The (101̄0) surface of EuHgPb (P6₃mc, hexagonal) (8.6 Å thick layer) was studied in r2SCAN meta-GGA, where its work function equals 4.19 eV.
Mg₇InSn₂ (I4/mmm, tetragonal) was studied in PET-OMat-S (machine-learned potential), where its shear modulus (Hill average) equals 16.11 GPa, its Young's modulus (Hill average) equals 42.57 GPa, its elastic constant C11 equals 69.57 GPa, its elastic constant C12 equals 18.83 GPa, its elastic constant C13 equals 31.78 GPa and its elastic constant C33 equals 53.27 GPa.
Within HSE06 hybrid DFT, ordered MgS₀.₂Te₀.₈ (I4̄m2, tetragonal) is found to have a calculated band gap of 3.03 eV.
The (110) surface of VRuRhZn (F4̄3m, cubic) (6.3 Å thick layer) was studied in DFT (PBEsol), where its work function equals 4.78 eV.
A Hg atom occupying an Au lattice site (Hg_Au) in blue gold (AuIn₂) (substituted fraction x = 1/8) was studied in DFT-LDA, where its substitution energy equals 0.71 eV.
Within r²SCAN+rVV10, a neutral missing Te atom (v_Te) (site 6 of 8) in BeCd₂Zn₅Te₈ (R3m, rhombohedral) (relative to the pure elements, supercell of 48 atoms) is found to have a defect formation energy of 3.60 eV.
The (100) surface of Ag₂CuSnSe₄ (I4̄, tetragonal) (14.7 Å thick layer) was studied in GAM, where its density of states within about 0.2 eV of the Fermi level equals 0.584 states/eV per atom.
Within DFT-LDA, a sheet of 1T-TaTe₂ (P3̄m1, trigonal) (1 layer thick) is found to have a density of states within about 0.2 eV of the Fermi level of 0.716 states/eV per atom.